First-principles data

We ran r²SCAN+rVV10 on rhenium at the aluminum position (ReAl) in ordered AlSb0.5As0.5 [P-4m2] (atomically ordered alloy) (remark: this charge state isn't settled) and found that its rhenium Bader net charge at a total defect charge of +1 is 0.27 e.